Task: estimate the WC result for zinc-blende AlP (F-43m, #216) (+1% biaxial (110) strain at constant perpendicular cell length).
Answer: energy relative to the unstrained cell 2.653 meV/atom and mean in-plane stress, positive in tension 2.029 GPa

Q: What does SevenNet-0 (machine-learned potential) give for Al2 Ga1 In3 Sb6 (P31m, #157) (+1.5% biaxial (0001) strain at constant perpendicular cell length)?
A: The energy relative to the unstrained cell is 4.069 meV/atom and the mean in-plane stress, positive in tension is 1.275 GPa.

Q: What does SevenNet-l3i5 (machine-learned potential) give for Mg2RuGa3 (R-3m) (-3% biaxial strain in the (0001) plane)?
A: The energy relative to the unstrained cell is 11.84 meV/atom and the mean in-plane stress, positive in tension is -3.879 GPa.

Task: estimate the MACE-MPA-0 (machine-learned potential) result for Cd2 Hg1 Se3 (Cc, #9) ((001) plane strained biaxially by -0.75%).
Answer: energy relative to the unstrained cell 0.748 meV/atom and mean in-plane stress, positive in tension -0.527 GPa

Task: estimate the GGA-PBEsol result for ilmenite LiNbO3 ((11-20) plane strained biaxially by +1%).
Answer: energy relative to the unstrained cell 1.016 meV/atom and mean in-plane stress, positive in tension 1.442 GPa

Task: estimate the GFN1-xTB (tight binding) result for B4 N3 P1 (Cm, #8) ((001) plane strained biaxially by -1%).
Answer: energy relative to the unstrained cell 3.143 meV/atom and mean in-plane stress, positive in tension -6.931 GPa

Task: estimate the GGA-PBEsol result for Li1 O1 (P-62m, #189) (ε_[1-100] = +3%, uniaxial).
Answer: energy relative to the unstrained cell 2.969 meV/atom and uniaxial stress, positive in tension 4.420 GPa

Q: What does WC give for K2AgSb (Cmcm) (-2.25% uniaxial strain along [100])?
A: The energy relative to the unstrained cell is 2.099 meV/atom and the uniaxial stress, positive in tension is -0.937 GPa.

Task: estimate the r2SCAN meta-GGA result for CdZn4S5 (R3m) (+1.8% shear strain between [0001] and [11-20]).
Answer: energy relative to the unstrained cell 0.511 meV/atom and shear stress 0.440 GPa

Task: estimate the SCAN result for α-NaFeO2-type SrHfN2 ((0001) plane strained biaxially by +2%).
Answer: energy relative to the unstrained cell 13.14 meV/atom and mean in-plane stress, positive in tension 7.501 GPa

Task: estimate the TPSS result for Ge1 Mg1 N2 (R3m, #160) (uniaxial ε_[0001] = +1%, ε⊥ = 0).
Answer: energy relative to the unstrained cell -0.100 meV/atom and uniaxial stress, positive in tension 2.995 GPa

Q: What does AM05 give for Ge1 O4 Zr1 (Cmmm, #65) ((010) plane strained biaxially by +1.6%)?
A: The energy relative to the unstrained cell is 10.52 meV/atom and the mean in-plane stress, positive in tension is 9.411 GPa.

Q: What does GGA-PBEsol give for InS (Pnnm) (+0.8% biaxial strain in the (001) plane) (remark: doubtful: it relaxed to a cell whose proportions differ from the given one's by over 8%)?
A: The energy relative to the unstrained cell is 0.686 meV/atom and the mean in-plane stress, positive in tension is 0.721 GPa.

Q: What does PET-MAD-S 1.6 (machine-learned potential) give for Cu2 Hf1 Rb2 S4 (C222, #21) (ε_[001] = +3%, uniaxial)?
A: The energy relative to the unstrained cell is 4.453 meV/atom and the uniaxial stress, positive in tension is 1.945 GPa.

Task: estimate the PET-OMAD-S (machine-learned potential) result for In2 Te5 (I4/m, #87) (-4.5% biaxial (001) strain at constant perpendicular cell length).
Answer: energy relative to the unstrained cell 29.14 meV/atom and mean in-plane stress, positive in tension -3.715 GPa

Task: estimate the rVV10 result for MgBi2Te4 (R-3m) (+2.4% shear strain between [0001] and [1-100]).
Answer: energy relative to the unstrained cell 1.366 meV/atom and shear stress 0.549 GPa

Q: What does r2SCAN meta-GGA give for S2 Se1 Zn3 (I-4m2, #119) ((100) plane strained biaxially by -1%)?
A: The energy relative to the unstrained cell is 1.848 meV/atom and the mean in-plane stress, positive in tension is -1.368 GPa.

Q: What does MACE-MPA-0 (machine-learned potential) give for Ba2YZrO6 (C2/m) (+2.4% biaxial strain in the (001) plane, other dimensions held)?
A: The energy relative to the unstrained cell is 12.97 meV/atom and the mean in-plane stress, positive in tension is 5.073 GPa.

Task: estimate the PET-OMat-S (machine-learned potential) result for Mg2 O3 Zn1 (Immm, #71) (ε_[001] = +0.8%, uniaxial).
Answer: energy relative to the unstrained cell 0.461 meV/atom and uniaxial stress, positive in tension 1.916 GPa

Q: What does MACE-MPA-0 (machine-learned potential) give for MnP-type WP (ε_[100] = -2%, uniaxial)?
A: The energy relative to the unstrained cell is 5.027 meV/atom and the uniaxial stress, positive in tension is -5.467 GPa.

Task: estimate the GGA-PBEsol result for zinc-blende MgTe (ε_[110] = -2%, uniaxial).
Answer: energy relative to the unstrained cell 1.449 meV/atom and uniaxial stress, positive in tension -0.695 GPa

Task: estimate the LAK result for Th2N2Se (P-3m1) (+1% uniaxial strain along [1-100]).
Answer: energy relative to the unstrained cell 0.802 meV/atom and uniaxial stress, positive in tension 1.391 GPa

Q: What does DFT-LDA give for Ba2 Nb2 O7 (C2/m, #12) (ε_[010] = -3%, uniaxial)?
A: The energy relative to the unstrained cell is 0.665 meV/atom and the uniaxial stress, positive in tension is -0.332 GPa.

Task: estimate the r2SCAN meta-GGA result for open-framework Si (Si24) (Cmcm) (-0.8% uniaxial strain along [010]).
Answer: energy relative to the unstrained cell 0.835 meV/atom and uniaxial stress, positive in tension -1.538 GPa